Crystal; Symmetry; Functional; Result
orthorhombic IrNiGe2; #26; PET-OMat-S (machine-learned potential); "Voigt–Reuss–Hill shear modulus 61.47 GPa; E_Hill 162.2 GPa; Poisson's ratio (Voigt–Reuss–Hill average) 0.320; aggregate compressional wave velocity VP 4.572 km s⁻¹; vt (polycrystal) 2.355 km s⁻¹; θD from elastic constants 319.5 K"
Sn4O2F2IBr; Cmm2; SevenNet-l3i5+D3(BJ) (machine-learned potential); "Voigt–Reuss–Hill shear modulus 14.87 GPa; E_Hill 38.37 GPa; largest normal-mode wavenumber at the simulation cell's Brillouin-zone center 341.5 cm-1; Poisson's ratio (Voigt–Reuss–Hill average) 0.290; aggregate compressional wave velocity VP 2.908 km s⁻¹; vt (polycrystal) 1.581 km s⁻¹"